DFT results

formula & symmetry & system & method & energy of formation [eV] \\
\hline
Ni$_{4}$Pd$_{3}$IrSi$_{8}$ & No. 8 & neutral Ni vacancy ($\mathrm{V_{Ni}}$) (site 2 of 3), 32-atom cell, from the pure elements & r2SCAN+rVV10 & 2.15 \\